With r2SCAN+D3(BJ), we obtain for Ag$_{2}$BaGeSSe$_{3}$ in P1 (remark: doubtful: it includes the strain energy of another functional's geometry) a formation energy of -0.87 eV/atom. With WC, we obtain for Ga$_{2}$Rh$_{3}$Nb in P4/mmm (remark: doubtful: it includes the strain energy of another functional's geometry) a formation energy of -0.66 eV/atom. Calculations on ordered Sr$_{0.75}$Ca$_{0.25}$O in Pm$\bar{3}$m with SCAN (remark: doubtful: it includes the strain energy of another functional's geometry) yield a formation energy of -3.07 eV/atom. Calculations on ordered GeSe$_{0.8}$Te$_{0.2}$ in I4/mmm with PBEsol yield a formation energy of -0.19 eV/atom.